We ran HSE06-D3(BJ)//r2SCAN+rVV10 with a ωB97M-V cluster correction on the etch step (*Si)2(*SiCl)SnCl + HCl(g) → (*Si)(*SiCl)SnCl2 + *SiH (HCl breaking the Sn-Si back bond; Sn in place of the reacting Si atom) on Cl-Si(100) surface (2×1, 1 Cl on each dimer atom) (1.18 nm² cell) (remark: r2SCAN+rVV10 missed its lab check on barriers; a higher saddle may lie on the way; a lower path may exist) and found that its activation energy from the adsorbed state is 1.95 eV, its TS energy relative to isolated reactants is 1.78 eV, its reverse activation barrier is 1.52 eV and its overall activation barrier ΔE‡ (largest uphill difference between any state and a subsequent one) is 1.95 eV.
When the reaction O-H* + SiH(NMe2)3 → O-SiH(NMe2)2* + HNMe2 (first ligand exchange) on α-cristobalite SiO2(101) with 4.9 single silanols per nm² (1.63 nm² cell) is calculated with rev-vdW-DF2//r2SCAN+rVV10 (remark: r2SCAN+rVV10 missed its lab check on barriers), the activation energy from the adsorbed state is 0.42 eV, the E_TS relative to separated reactants is -0.44 eV, the reverse activation energy from the adsorbed products is 0.89 eV and the overall barrier height, largest energy difference between any state and a later, higher one, counting desorption is 0.42 eV.